bare Ru(0001) slab, C atom (in C9H9O3Ru; bonded to 2 H, C and Ru, and to Ru of the surface) of the adsorbed product of the step Ru(dmbd)(CO)3 → C9H9O3Ru* + H* (Ru(dmbd)(CO)3 dissociates at a C-H bond of one of the diene's methyls; dmbd = 2,3-dimethylbutadiene), adsorption density 0.99 nm⁻² | RPBE ΔSCF on r2SCAN+rVV10 geometries (remark: its lab check passed, but had no case like this; the product may have lower forms) | core-level C 1s binding energy (from the Fermi level, calibrated to one measured line) 284.11 eV